1. ZnCdMg₂O₄ in No. 123: MACE-MPA-0 (machine-learned potential) formation energy from the elements -1.96 eV/atom